Calculated properties

Si: the Si(001) surface with 3 F added, structure d76d4b by PBEsol -> energy relative to the starting structure 0.21 eV
HfO2: monoclinic HfO2 with 2 C and 1 N added, and 1 O removed, in charge state +1, structure cf6d2d by r²SCAN -> energy relative to the starting structure -2.28 eV
BN: monolayer hexagonal BN with 2 C and 2 O added, structure 988e23 by PBEsol -> energy relative to the starting structure -0.02 eV
SiC: 4H-SiC with 3 C, 1 P and 1 H added, and 1 Si removed, in charge state +1, structure 4901ad by r²SCAN -> energy relative to the starting structure -0.22 eV
Al2O3: α-Al2O3 with 3 H added, in charge state +1, structure 0541cd by PBEsol -> energy relative to the starting structure -2.50 eV
Ge: germanium with 2 O and 1 Si added, structure aacc6d by PBEsol -> energy relative to the starting structure 0.04 eV
GaN: the GaN(10−10) surface with 1 Mg and 1 O added, structure 279c98 by PBEsol -> energy relative to the starting structure 0.54 eV
Cu: the Cu(100) surface with 2 Cu and 1 Si added, structure 41e3da by PBEsol -> energy relative to the starting structure -0.87 eV